Crystal	Theory	Remark	Ru-C distance in the transition state (breaking bond) [Å]	Magnitude of the transition state's imaginary frequency (rigid slab) [cm-1]	Net Bader charge on the adsorbate in the transition state [e]	Zero-point correction to the forward barrier [eV]
the reaction Ru(cyclo[CH2CHCHCHCHCH])(CO)3* → Ru(CO)3* + cyclo[CH2CHCHCHCHCH]* on Ru(0001)	rev-vdW-DF2	the saddle is mainly another motion than the bond's breaking	2.49	61	-0.79	-0.01